{"compound": "cubic Al3GaP4", "space_group": "P-43m", "system": "Cu_Ga defect, ordered alloy", "method": "DFT (r2SCAN)", "nearest-neighbor Cu-P distance (charge state +1) [angstrom]": 2.32, "Cu off-site displacement, q = +1 [angstrom]": 0.00, "nearest-neighbor Cu-P distance (charge state 0) [angstrom]": 2.29, "Cu off-site displacement, q = 0 [angstrom]": 0.08, "nearest-neighbor Cu-P distance (charge state -1) [angstrom]": 2.31, "Cu off-site displacement, q = -1 [angstrom]": 0.01}
{"compound": "cubic AlGa3P4", "space_group": "P-43m", "system": "Cu_Ga defect, ordered alloy", "method": "DD-RSH-CAM", "remark": "this charge state isn't settled", "nearest-neighbor Cu-P distance (charge state 0) [angstrom]": 2.32, "Cu off-site displacement, q = 0 [angstrom]": 0.14, "nearest-neighbor Cu-P distance (charge state -1) [angstrom]": 2.36, "Cu off-site displacement, q = -1 [angstrom]": 0.01, "nearest-neighbor Cu-P distance (charge state -2) [angstrom]": 2.30, "Cu off-site displacement, q = -2 [angstrom]": 0.00}